Calculated properties

1. surface reaction CH₂CH(ads) + O(ads) → C₂H₂(ads) + OH(ads) on Ru(101̄1): harmonic transition-state theory on RPBE//rev-vdW-DF2 log10 of the forward rate constant in s⁻¹ (200 °C, per site at unit coverages) 3.3, log10 of the forward rate constant in s⁻¹ (300 °C, per site at unit coverages) 5.0, log10 of the forward rate constant in s⁻¹ (400 °C, per site at unit coverages) 6.2, log10 of the backward rate constant in s⁻¹ (300 °C, per site at unit coverages) 5.2
2. I atom transfer from adsorbed SiF₂I₂ to the Si-terminated C54-TiSi₂(111) surface, leaving SiF₂I*: harmonic transition-state theory on r²SCAN+rVV10//rev-vdW-DF2 (remark: the same calculation in rev-vdW-DF2 missed its lab check on barriers) log10 of the forward rate constant in s⁻¹ (200 °C) 10.0, log10 of the forward rate constant in s⁻¹ (300 °C) 10.5, log10 of the forward rate constant in s⁻¹ (400 °C) 10.8, log10 of the backward rate constant in s⁻¹ (300 °C, per site at unit coverages) 1.1, log10 of the reaction probability per collision from the gas (300 °C) -2.8
3. AlH₂* → AlH* + H* on Rh(111): harmonic transition-state theory on RPBE//rev-vdW-DF2 (remark: a bond is so stretched that an adsorbate may be little more than its pieces) log10 of the forward rate constant in s⁻¹ (200 °C) 12.9, log10 of the forward rate constant in s⁻¹ (300 °C) 13.0, log10 of the forward rate constant in s⁻¹ (400 °C) 13.0
4. the reaction Al(N(CH3)2)3* + ScCl3* → Al(N(CH3)2)3Cl* + ScCl2* on Al/Sc-terminated Al3Sc(111): harmonic transition-state theory on optB88-vdW//rev-vdW-DF2 (remark: the same calculation in rev-vdW-DF2 missed its lab check on barriers) log10 of the forward rate constant in s⁻¹ (200 °C, per site at unit coverages) -1.6, log10 of the forward rate constant in s⁻¹ (300 °C, per site at unit coverages) 0.8, log10 of the forward rate constant in s⁻¹ (400 °C, per site at unit coverages) 2.5, log10 of the backward rate constant in s⁻¹ (300 °C, per site at unit coverages) 9.2
5. HCHO* → CH₂* + O* on Mo(111): harmonic transition-state theory on RPBE//rev-vdW-DF2 log10 of the forward rate constant in s⁻¹ (200 °C) 7.4, log10 of the forward rate constant in s⁻¹ (300 °C) 8.4, log10 of the forward rate constant in s⁻¹ (400 °C) 9.1, log10 of the backward rate constant in s⁻¹ (300 °C, per site at unit coverages) 0.5, log10 of the reaction probability per collision from the gas (300 °C) 0.0
6. surface reaction SiHCl₃(a) → SiHCl₂(a) + Cl(a) on the Si termination of hexagonal MoSi₂(101̄1): harmonic transition-state theory on r²SCAN+rVV10//rev-vdW-DF2 (remark: the same calculation in rev-vdW-DF2 missed its lab check on barriers; the saddle is mainly another motion than the bond's breaking; further bonds break past the saddle) log10 of the forward rate constant in s⁻¹ (200 °C) 8.4, log10 of the forward rate constant in s⁻¹ (300 °C) 9.0, log10 of the forward rate constant in s⁻¹ (400 °C) 9.5, log10 of the backward rate constant in s⁻¹ (300 °C, per site at unit coverages) 2.1, log10 of the reaction probability per collision from the gas (300 °C) -3.6
7. surface reaction CH₃CHC(O)CHCHCHCH(ads) + O(ads) → CH₃CHC(O)CHCHCHC(ads) + OH(ads) on Ir(111): harmonic transition-state theory on r²SCAN+rVV10//rev-vdW-DF2 (remark: the same calculation in rev-vdW-DF2 missed its lab check on barriers) log10 of the forward rate constant in s⁻¹ (200 °C, per site at unit coverages) -0.6, log10 of the forward rate constant in s⁻¹ (300 °C, per site at unit coverages) 2.0, log10 of the forward rate constant in s⁻¹ (400 °C, per site at unit coverages) 3.8, log10 of the backward rate constant in s⁻¹ (300 °C, per site at unit coverages) 3.3
8. *Co(CH₂CHCH₂) → *Co + *CH₂CHCH₂ on CoSi(100), Co/Si-terminated: harmonic transition-state theory on optB88-vdW//rev-vdW-DF2 (remark: the same calculation in rev-vdW-DF2 missed its lab check on barriers; DFT didn't follow the whole path) log10 of the forward rate constant in s⁻¹ (200 °C) 0.5, log10 of the forward rate constant in s⁻¹ (300 °C) 2.6, log10 of the forward rate constant in s⁻¹ (400 °C) 4.1, log10 of the backward rate constant in s⁻¹ (300 °C, per site at unit coverages) 7.7